Simulation summary

| Compound | Space group | Method | Remark | Formation energy referenced to the Fm-3m phases of K2Po and Rb2Po [meV per atom] |
|---|---|---|---|---|
| tetragonal RbKPo | I-4m2 | HSE06 | doubtful: it includes the strain energy of another functional's geometry | 5.921 |